Computed values

We ran r²SCAN on I trapped at a vacancy of Al in NiAl (Pm-3m) (I next to 8 Ni and 6 Al) (remark: not checked against measurements; the lowest interstitial has a host atom off its site, which may take a high barrier to reach; the small cell strains the interstitial, raising its energy; the lone vacancy reconstructs, with one Ni atom moved from its own site to a site of Al) and found that its binding energy of interstitial I to the vacancy (positive if they attract, without zero-point energy) is 7.02 eV and its binding energy of interstitial I to the vacancy (positive if they attract, with zero-point energy) is 7.02 eV.